Simulation summary

DFT-r2SCAN gives KBiO3 (R-3c) a density of 5.75 g/cc, an energy relative to competing phases of -54 meV atom⁻¹ and a cohesive energy of the solid of 3.62 eV/atom.
DFT-r2SCAN predicts that Ag1 Cu2 Hf3 (P4/nmm) has a density of 12.08 g/cc, an energy relative to competing phases of 89 meV atom⁻¹, a cohesive energy of the solid of 5.02 eV/atom and a total density of states (TDOS) at E_F of 0.63 per eV per atom.
DFT-r2SCAN predicts that Au6 Li1 Ni1 (P4/mmm) has a density of 16.09 g/cc, an energy relative to competing phases of 31 meV atom⁻¹, a cohesive energy of the solid of 3.50 eV/atom and a total density of states (TDOS) at E_F of 0.37 per eV per atom.
DFT-r2SCAN gives Ba3 In1 Ir2 O12 Sc1 Sr3 (R32) a density of 7.18 g/cc and a cohesive energy of the solid of 5.50 eV/atom.
DFT-r2SCAN gives Ga1 O3 Sc1 (R-3) a density of 5.08 g/cc, an energy relative to competing phases of 56 meV atom⁻¹ and a cohesive energy of the solid of 5.99 eV/atom.
r2SCAN+rVV10 gives Cs1 N4 O2 Pa3 (P-3m1) a density of 9.63 g/cc, an energy relative to competing phases of 15 meV atom⁻¹ and a cohesive energy of the solid of 7.00 eV/atom.
DFT-r2SCAN predicts that Hf2 N4 Na2 Sr1 (R-3m) has a density of 6.34 g/cc, an energy relative to competing phases of 81 meV atom⁻¹, a cohesive energy of the solid of 5.21 eV/atom and a total density of states (TDOS) at E_F of 0.24 per eV per atom.
r2SCAN+rVV10 gives Ba2 S2 Se2 Si1 (P2_1/m) a density of 4.39 g/cc, an energy relative to competing phases of -18 meV atom⁻¹ and a cohesive energy of the solid of 4.80 eV/atom.